DFT results

Q: What does r²SCANh give for KCO2H (Cmcm) (biaxial ε∥ = +1%, (100) plane)?
A: The computed band gap is 5.77 eV.

Q: What does HSEsol give for Au1 Ni1 Pd1 Zn3 (I4/mmm) (biaxial ε∥ = +1.5%, (110) plane)?
A: The electronic density of states near the Fermi level (within about 0.4 eV) is 0.234 states/eV per atom.

Task: estimate the DFT (PBEsol) result for niobium indium carbide MAX phase.
Answer: cell length a 3.158 Å, c-axis length 14.33 Å, ρ 8.389 g/cm^3 and mean nearest-neighbor separation 2.383 Å
Measurements on Nb2InC (P63/mmc) find a = 3.17, c = 14.37 Å and a density of 8.3 g/cm³.

Q: What does DD-PBE0 give for RaSrSTe (Cm)?
A: The computed band gap is 2.77 eV.

Task: estimate the MS0 result for Al1 Hg1 In1 Se2 Te2 (C2).
Answer: computed minimum direct band gap 1.204 eV

Q: What does DFT-LDA give for 1T-platinum(IV) selenide (biaxial ε∥ = +2.25%, (0001) plane)?
A: The electronic density of states near the Fermi level (within about 0.2 eV) is 0.277 states/eV per atom, the average vF is 4.967 10⁵ m/s, the energy relative to the unstrained structure is 12.29 meV/atom and the average of the two in-plane principal stresses (tension taken as positive) is 4.601 GPa.

Q: What does DFT (PBEsol) give for K3 Mg1 P2 Rb1 (R3m)?
A: The formation enthalpy is -0.32 eV atom⁻¹.

Task: estimate the DFT-LDA result for Mg4Ge3Se5Te2 (R3m) (-3% biaxial strain in the (0001) plane).
Answer: computed band gap 0.33 eV

Q: What does SevenNet-0 (machine-learned potential) give for Ge1 H6 Sr1 (Fm-3m)?
A: The volume per atom is 17.2 A^3/atom.

Task: estimate the DFT (PBEsol) result for Au1 Fe1 Y2 (P4/mmm) ((001)-plane biaxial strain: +1.5%, cell clamped out of plane) (remark: doubtful).
Answer: magnetocrystalline anisotropy per atom (positive favours an easy axis over an easy plane) -0.193 meV/atom, magnetocrystalline anisotropy energy density (positive for an easy axis) -1.482 MJ/m³ and energy relative to the unstrained structure 3.710 meV/atom

Task: estimate the PET-MAD-S 1.6 (machine-learned potential) result for Ba4RhAg3 (R-3m).
Answer: elastic tensor component C44 15.15 GPa, Voigt-Reuss-Hill Poisson ratio ν_VRH 0.354, aggregate compressional wave velocity VP 2.716 km s⁻¹, S-wave velocity of the polycrystalline material 1.292 km s⁻¹ and θD from elastic constants 137.2 K

Task: estimate the r²SCAN+rVV10 result for Cd1 Ge1 Te1 (P3m1).
Answer: formation enthalpy 0.05 eV atom⁻¹